DFT (r2SCAN) run on Ba3Cu3Ga8 [Immm] finished: lightness in the CIE L*a*b* color space = 80, a* value = 1, CIELAB b* (+ yellow, − blue) = -2, CIELAB chroma C* = 2
DFT (r2SCAN) run on Ti2MoRu [P4/mmm] finished: lightness in the CIE L*a*b* color space = 81, a* value = -2, CIELAB b* (+ yellow, − blue) = 1, CIELAB chroma C* = 2
DFT (r2SCAN) run on Au6SnSb [I4/mmm] finished: lightness in the CIE L*a*b* color space = 86, a* value = -1, CIELAB b* (+ yellow, − blue) = 1, CIELAB chroma C* = 2
DFT (r2SCAN) run on Zr2Pd9In [I4mm] finished: lightness in the CIE L*a*b* color space = 82, a* value = -2, CIELAB b* (+ yellow, − blue) = 0.00, CIELAB chroma C* = 2
r2SCAN+rVV10 run on Na2TeCl5 [Cmcm] finished: lightness in the CIE L*a*b* color space = 68, a* value = -5, CIELAB b* (+ yellow, − blue) = 15, CIELAB chroma C* = 16
DFT (r2SCAN) run on Ca3Ir2As3 [Cmcm] finished: lightness in the CIE L*a*b* color space = 70, a* value = -2, CIELAB b* (+ yellow, − blue) = 6, CIELAB chroma C* = 6
DFT (r2SCAN) run on LuThPd2 [Amm2] finished: lightness in the CIE L*a*b* color space = 74, a* value = -1, CIELAB b* (+ yellow, − blue) = 4, CIELAB chroma C* = 4
DFT (r2SCAN) run on Y5Pd6 [Cmmm] finished: lightness in the CIE L*a*b* color space = 75, a* value = 4, CIELAB b* (+ yellow, − blue) = 0.00, CIELAB chroma C* = 4
DFT (r2SCAN) run on Y3Pt7Cu2 [R-3m] finished: lightness in the CIE L*a*b* color space = 82, a* value = -1, CIELAB b* (+ yellow, − blue) = -1, CIELAB chroma C* = 1
DFT (r2SCAN) run on RhPd5In2 [Pbam] finished: lightness in the CIE L*a*b* color space = 85, a* value = -1, CIELAB b* (+ yellow, − blue) = 6, CIELAB chroma C* = 6
DFT (r2SCAN) run on MgRuCuGa [Pmmm] finished: lightness in the CIE L*a*b* color space = 70, a* value = 8, CIELAB b* (+ yellow, − blue) = 1, CIELAB chroma C* = 8
DFT (r2SCAN) run on MoP2 [C2/m] finished: lightness in the CIE L*a*b* color space = 73, a* value = 0.00, CIELAB b* (+ yellow, − blue) = 1, CIELAB chroma C* = 1